Calculated properties

Formula	Space group	System	Method	Distance from the Sb atom to its nearest neighbour, B (charge +1) [Å]	Displacement of the Sb atom from the lattice site (charge +1) [Å]	Distance from the Sb atom to its nearest neighbour, B (charge -1) [Å]	Displacement of the Sb atom from the lattice site (charge -1) [Å]
B4C	Cm	substitutional Sb on the C site (Sb_C), Wyckoff 2a site, 6-fold coordinated by B, mean neighbour distance 1.74 Å	DD-RSH-CAM	1.94	0.30	1.99	0.39